Computed values

r²SCAN+rVV10 run on Cu2CdI4 in P-42m finished: splitting of the top two valence bands = 0.00 eV